Computed values

Task: estimate the LAK on r2SCAN geometries result for GaAlAs2 (space group P-4m2) in which Se replaces 3.12% of the As atoms (6.8×10²⁰ cm⁻³) (ordered alloy, neutral dopants in a periodic supercell, undoped r2SCAN lattice parameters, without SOC) (remark: not checked against measurements).
Answer: Γ-valley energy relative to the conduction band minimum in the undoped host 0.143 eV, Δ(EΓ − Ec) of the Γ conduction valley on doping -0.010 eV, EC at 0.94 of ΓM minus E_CBM (undoped host) 0.248 eV and doping-induced change in the energy of the conduction valley at 0.94 of the way along Γ→M relative to the CBM 0.025 eV

Task: estimate the DFT-r2SCAN result for Fe on Zr's site in monoclinic ZrO2 (space group P21/c) (net spin 5 μB at charge -1 and 4 μB at charge -2) (remark: the host also self-traps holes; such energies were too low in their lab check).
Answer: vertical luminescence energy for valence-band hole capture, initial defect charge -2 2.25 eV and vertical photoionisation energy for hole release from charge state -1 3.82 eV

Task: estimate the r2SCAN+rVV10 result for the reaction Si-O + CH3OH → Si-OCH3 + H-O of one molecule with one Si-O bond in borophosphosilicate glass with three B and two P to 14 Si (modelled as Si28B6P4O75) (at one 1.61 Å bond picked as typical, with the attacked Si bonded to 4 O, and the leaving O to 2 Si at an angle of 137° to the bond, at the transition state) (remark: the glass is a bond-switching model; the highest of 2 saddles).
Answer: partial-Hessian imaginary frequency (remaining host atoms fixed) 83 cm⁻¹, separation between the Si under attack and the departing O 1.85 angstrom, Si–O_mol distance at the attacked Si 1.80 angstrom, distance d(O–H) between the molecule's O and the H being transferred 1.47 angstrom and O(leaving)–H(transferred) distance 1.04 angstrom

Task: estimate the r2SCAN molecular dynamics result for one impact of a neutral 25 eV Xe atom on F-Si(100)(2×1) with one Si-F bond on each dimer atom (incident along the surface normal, on a trajectory passing 1.31 Å from the Si atom 2.5 Å below the top and 0.63 Å from the Si atom 3.9 Å below the top, substrate at 0 K, depth measured down from the topmost host atom, negative above it) (remark: one trajectory, not a mean).
Answer: kinetic energy carried by the projectile 1.3 fs into the trajectory 25.02 eV, kinetic energy carried by the projectile 11.6 fs into the trajectory 24.95 eV, kinetic energy carried by the projectile 22.3 fs into the trajectory 24.54 eV, kinetic energy carried by the projectile 33.2 fs into the trajectory 23.41 eV, kinetic energy carried by the projectile 44.5 fs into the trajectory 22.20 eV and kinetic energy carried by the projectile 55.9 fs into the trajectory 21.71 eV

Q: What does r2SCAN+rVV10 give for wurtzite-structure GaN containing 16.7 at.% calcium and 16.7 at.% zirconium relative to total cations (film orientation (0001), 0% biaxial strain, single quasi-random Ga32Ca8Zr8N48 supercell, mono-domain) (remark: this method missed its lab check)?
A: The effective thin-film piezoelectric coefficient d33,f (substrate-clamped, along the surface normal) is 6.95 pm/V.

Q: What does harmonic transition-state theory on r2SCAN+rVV10//rev-vdW-DF2 give for the reaction Al(CH3)2I* → Al(CH3)I* + CH3* on Al/Cu-terminated η2-CuAl(001) (axes b < c < a) (remark: the same calculation in rev-vdW-DF2 missed its lab check on barriers)?
A: The log10 of the forward rate constant in s⁻¹ at 200 °C is 10.1, the log10 of the forward rate constant in s⁻¹ at 300 °C is 10.6, the log10 of the forward rate constant in s⁻¹ at 400 °C is 11.0, the base-10 logarithm of the per-site reverse rate constant in s⁻¹ at 300 °C and unit coverages is 10.2 and the common logarithm of the reaction probability per molecule striking the surface from the gas at 300 °C is 0.0.

Q: What does LAK with a full core hole on r2SCAN geometries give for an O atom (neighbours Ga at 1.82 Å (which has 4 O), Ga at 1.89 Å (5 O), Ga at 2.00 Å (5 O)) in amorphous oxide of Ga and Zn in the atomic ratio 2:1 (pristine structure from quench run 4, 1 eV line broadening, absolute energy scale set by the measured peak of ZnO) (remark: such values missed their lab check; a learned potential made the glass)?
A: The rising-edge energy at 0.25 Mb in the O K-edge absorption spectrum is 532.82 eV, the O K-edge absorption centroid position in the 528–548 eV window is 539.00 eV, the O K-edge XANES peak energy (peak 1 of 3) is 535.2 eV, the energy of the 2nd of 3 maxima in the oxygen K-edge X-ray absorption spectrum is 540.0 eV and the hν at O K-edge XAS peak 3 of 3 is 544.8 eV.

Task: estimate the PBE0-D3(BJ)//ωB97X-D3(BJ) result for the gas-phase dissociation Co(CO)2(NO)(PMe3) → Co(CO)(NO)(PMe3) + CO (remark: not checked against measurements).
Answer: bond strength (BDE, 0 K) 1.57 eV

Task: estimate the B3LYP-D4/C-PCM with no outer waters result for aqueous [Cr(C2H3O2)2(H2O)4]⁺ (octahedral, quartet, ligand bound by 2 carboxyl O; ligand, in any protonation state: acetate).
Answer: highest vibrational wavenumber in the harmonic approximation 3796 cm⁻¹

Q: What does DFT-r2SCAN give for the C impurity in the bcc-W Σ3(110) twist GB (one impurity atom per 0.85 nm²) (remark: this method missed its lab check)?
A: The segregation energy at the most stable site, relative to an interstitial site in bulk W (negative = favorable segregation) is -1.61 eV.

Q: What does r2SCAN ΔSCF on HSE06 geometries give for an O atom (bonded to 3 Hf at 1.99 to 2.04 Å; 5.8 Å into the amorphous HfO2 from the interface) in a stack of a-HfO2/a-InGaZnO4 stack (remark: atoms' shifts narrowly missed their lab check; one small model of the interface)?
A: The O 1s CLS vs. mean BE inside a-HfO2 is 0.18 eV.

Task: estimate the TASK result for In vacancy with 2 added H atoms near the amorphous HfO2/amorphous In2O3 interface (distance from interface 1 into the amorphous In2O3: 0.8 Å) (remark: one site in one model; one charge is only metastable; the glass itself may hold the carrier; includes a wider rearrangement of the stack; involves a charge at which the stack's own anions bond to each other; the same calculation in HSE06 missed its lab check).
Answer: +3/+1 trap level above the valence band edge of amorphous In2O3 -0.07 eV

Q: What does rev-vdW-DF2 give for the reaction CH3OH* → CH2OH* + H* on Rh(211) precovered with 1.7 (EtCp) per nm² (1.78 nm² cell) (remark: this method missed its lab check on clean surfaces' barriers)?
A: The energy barrier for the surface reaction from the adsorbed initial state is 0.54 eV and the reverse activation barrier from the separately adsorbed products is 0.82 eV.

Task: estimate the collision-limit rate theory on ωB97M-V//ωB97X-D3(BJ) result for the gas-phase protolysis of the rhodium hexafluoroacetylacetonate Rh(hfac)(CO)2 by CH3OH to Rh(CH3O)(CO)2 + enol Hhfac (Hhfac: hexafluoroacetylacetone (enol), hfac: hexafluoroacetylacetonate) (remark: this method missed its lab check on rates; no saddle was found, and the real rate may be far lower).
Answer: log10 of an upper limit on the reaction probability per collision at 100 °C in the high-pressure limit -21.4, log10 of an upper limit on the reaction probability per collision at 200 °C in the high-pressure limit -16.4, log10 of an upper limit on the reaction probability per collision at 300 °C in the high-pressure limit -13.2 and log10 of an upper limit on the reaction probability per collision at 400 °C in the high-pressure limit -10.9

Q: What does r2SCAN+rVV10 give for the band of the Si-O stretch of O bonded to Si and Ta (mixed with the motion of the slab's own bonds; one mode per cell) at the reacting site before the step Ta-O-H* + HfCl4 → Ta-O-HfCl3* + HCl (earlier: TaCl5 binds at O-H and loses Cl as HCl, then H2O replaces the grafted group's Cl with OH, releasing HCl (four times)) on (101)-oriented alpha-cristobalite SiO2 with 4.9 Q3 Si-OH surface sites per nm² (1.6 nm² surface cell) (remark: not checked against measurements)?
A: The out-of-plane IR intensity per cell is 450 km/mol.

Q: What does PBEsol ΔSCF on HSE06 geometries give for an O atom (bonded to 3 Hf at 2.03 to 2.12 Å; 2.8 Å from the defect's centre; 5.8 Å into the amorphous HfO2 from the other interface) at interstitial H (charge -1; 4.2 Å into the amorphous HfO2 from the interface) in a stack of a-HfO2/a-Al2O3 stack (remark: atoms' shifts narrowly missed their lab check; one small model of the interface; includes a wider rearrangement of the stack)?
A: The change in the same atom's O 1s binding energy on introducing the defect is -0.12 eV, the ΔEB^initial(O 1s) vs. the same atom without the defect is -0.07 eV and the final-state (screening) contribution to the O 1s binding energy shift relative to the same atom in the defect-free structure is -0.05 eV.

Q: What does r2SCAN-D4//ωB97X-D3(BJ) give for the gas-phase oxidative addition Rh(C2H4)(acac) + H2S → RhH(C2H4)(acac)(SH) (acac: acetylacetonate) (remark: the same calculation in ωB97M-V missed its lab check on activation energies)?
A: The activation enthalpy ΔH‡ at 298 K for the singlet pathway from isolated reactants is -132.5 kJ/mol.

Task: estimate the rev-vdW-DF2 result for Co on Mo's site beside a vacancy of Se in free-standing monolayer 2H-MoSe2 (remark: not checked against measurements).
Answer: formation energy when neutral (from hcp Co, bcc Mo and solid Se) 4.35 eV

Task: estimate the r2SCAN+rVV10 result for the etch step I(g) → I (on the site's own Ge), with none of the surface's bonds parted (the first reaction of I• near the Ge-Ge back bond of (*Ge)3GeI) on Ge(111), with one H on each top Ge atom (1.25 nm² cell) (remark: its electronic state is in doubt; the product is barely a minimum; without the halogen atom's spin-orbit coupling).
Answer: ZPVE correction to ΔE_rxn (product relative to separated reactants) 0.00 eV

Q: What does r2SCAN ΔSCF give for a metal with a share of the trapped electrons at an O vacancy (charge 0) in low-density amorphous InGaZnO4 (5.24 g/cm³) (remark: not checked against measurements; a learned potential made the glass; some sites aren't minima in HSE06; some sites include a lasting rearrangement of the glass)?
A: The Ga 2p BE shift vs. the defect-free film's Ga mean (average of 26 Ga sites) is -0.34 eV, the Ga 2p BE shift vs. the defect-free film's Ga mean (lowest of 26 Ga sites) is -0.69 eV, the Ga 2p core-level binding energy shift relative to the Ga average in the defect-free film (maximum over 26 sites where the atom is Ga) is 0.16 eV and the 1σ width of the Ga 2p core-level shift (CLS) distribution for the 26 sites where that species is Ga is 0.24 eV.

Q: What does TASK give for carbon substituting for oxygen near the interface of amorphous SiO2 on amorphous InGaZnO4 (distance from interface 1 into the amorphous SiO2: 1.2 Å) (remark: one site in one model; one charge is only metastable; includes a wider rearrangement of the stack; the same calculation in HSE06 missed its lab check)?
A: The +2/+1 trap level above the valence band edge of amorphous InGaZnO4 is 2.95 eV.

Task: estimate the PBEsol on r2SCAN geometries result for In migration by the vacancy mechanism in Ni3Si (space group Pm-3m) (starting from In on Ni's site and a vacancy of Ni, whose lowest pair has In moved to Si's site) (remark: not checked against measurements; the host rearranges differently round the pair and the lone vacancy).
Answer: solute–vacancy binding enthalpy at 0 K (positive when the pair is bound) 0.57 eV

Q: What does DFT-HSE06 give for a pair made of a vacancy on the O sublattice and substitutional Al on the Ti site in tetragonal strontium titanate (charge +2, spin 1/2, on the O site with 4 Sr and 2 Ti at a mean 2.49 Å, about C1 symmetry, nucleus: O with 2 Ti at 1.93 to 2.00 Å and 3 Sr at 2.60 to 2.81 Å, 2.89 Å from the atom with the most spin, mean of 2 alike) (remark: some of the distortion may be the host's own)?
A: The ¹⁷O A-tensor eigenvalue of smallest magnitude is -0.80 MHz, the ¹⁷O principal hyperfine coupling constant (middle by magnitude) is -0.81 MHz, the oxygen-17 hyperfine interaction tensor eigenvalue farthest from zero is -12.6 MHz and the core-polarization contribution to the ¹⁷O isotropic hyperfine coupling constant is 3.31 MHz.

Task: estimate the PBE0-D3(BJ)/SMD//B3LYP-D4 with no outer waters result for the exchange reaction H4SiO4 + [Ge(H3SiO4)(OH)4]⁻ ⇌ H2O + [Ge(H3SiO4)2(OH)3]⁻ in aq. solution (ligand, in any protonation state: silicate) (remark: not checked against measurements, and ωB97M-V/SMD's mean absolute error on binding constants is 9.3 log units).
Answer: log10 equilibrium constant (25 °C) 1.2

Task: estimate the DFT-r2SCAN result for a pair made of substitutional P on the S site and substitutional C on the S site in molybdenite (molybdenum disulfide) (space group P63/mmc, No. 194) (2H polytype, at the measured lattice, charge -1, atom: Mo with 1 C at 2.01 Å, 4 S at 2.38 to 2.39 Å and 1 P at 2.43 Å, 2.0 Å from the defect).
Answer: QTAIM atomic charge of Mo in the ground state 1.26 e and Bader charge difference Δq of Mo (defective minus pristine crystal) 0.00 e

Q: What does DFT-PBEsol give for the band of the antisymmetric deformation of CH3 bonded to three Ru (the lower in wavenumber of 2 such; one mode per cell) at the reacting site after the step AlMe3 → AlMe2* + Me* on (2×2)-O/Ru(0001), 0.25 ML in hcp hollow sites (1.0 nm² surface cell) (remark: not checked against measurements; the product may have lower forms)?
A: The out-of-plane IR intensity per cell is 0.0 km/mol.

Task: estimate the r2SCAN ΔSCF result for an In atom (with a share of the trapped electrons; neighbours O at 2.12, 2.12, 2.13 and 2.16 Å; nearest metal Ga at 3.07 Å; 2.04 Å from the defect) at an O vacancy (charge 0; the missing O was bonded to 2 In and 2 Ga; nearest metals Ga at 1.6 Å, In at 2.0 Å, In at 2.2 Å, Ga at 2.2 Å and Zn at 3.5 Å) in In-Ga-Zn oxide (amorphous, 2:3:1 metal atomic ratio) (remark: not checked against measurements; a learned potential made the glass).
Answer: EB(In 3d) − ⟨EB(In 3d, defect-free film)⟩ -0.21 eV

Q: What does transition-state theory on HSE06-D3(BJ)//r2SCAN+rVV10 give for the reaction O-InMe2* + OH → O-InMe(OH)* + Me (ligand's substitution by a radical; following O-H* + InMe3 → O-InMe2* + CH4; the grafted In is bonded to one O and one OH of the surface) on hydroxylated (111) surface of bixbyite-type In2O3, bearing 3.4 bridging OH groups per square nanometre (1.78 nm² supercell) (remark: not checked against measurements; a barrierless path may exist; a lower path may exist; the surface has already gained unpaired spins)?
A: The lg(k/s⁻¹), adsorbed state → TS, at 100 °C is 10.9, the lg(k/s⁻¹), adsorbed state → TS, at 200 °C is 11.3, the lg(k/s⁻¹), adsorbed state → TS, at 300 °C is 11.5 and the lg(k/s⁻¹), adsorbed state → TS, at 400 °C is 11.7.

Q: What does rev-vdW-DF2 give for the reaction SiF* → F* + Si* on Si-terminated tetragonal WSi2(112) precovered with 4.8 Cl per nm² (supercell area of 1.24 nm²) (remark: this method missed its lab check on clean surfaces' barriers; the surface itself rearranges; the layer rearranges into a higher form than its reference, and a lower one may exist)?
A: The reverse activation barrier from the separately adsorbed products is 1.30 eV.

Task: estimate the PBEsol on rescaled r2SCAN geometries result for a suspended (101)-oriented film, 0.36 nm in thickness, of Os2Al3 (space group I4/mmm, No. 139) (6-atomic-layer slab with two Al-terminated surfaces, each cleaved 0.59 Å above the underlying Al layer).
Answer: density of states at the Fermi level 0.461 states/(eV atom)

Q: What does DD-RSH-CAM give for substitutional Pd on the Al site in ordered Ga0.75Al0.25P (space group P-43m, No. 215) (alloy with an ordered atomic arrangement) (remark: less sure for a partly filled d or f shell)?
A: The E(0/+1) - E_VBM is 0.49 eV, the E_CBM - E(0/+1) is 1.89 eV, the E(-1/0) - E_VBM is 0.92 eV, the E_CBM - E(-1/0) is 1.46 eV, the E(-2/-1) - E_VBM is 1.72 eV and the E_CBM - E(-2/-1) is 0.66 eV.

Q: What does rev-vdW-DF2//r2SCAN+rVV10 give for the ligand transfer F* + Al(CH3)3 → CH3* + AlF(CH3)2, which hands CH3 to a top Al atom (originally bonded to 2 O and 2 F; already with 1 CH3 in place of as many F) on fluorinated alpha-Al2O3(0001), 10.2 F/nm² (1.37 nm² supercell) (remark: not checked against measurements; the ligand ends on another atom; the starting surface has a lower form)?
A: The reaction energy from the separated reactants to the separated products is -0.44 eV.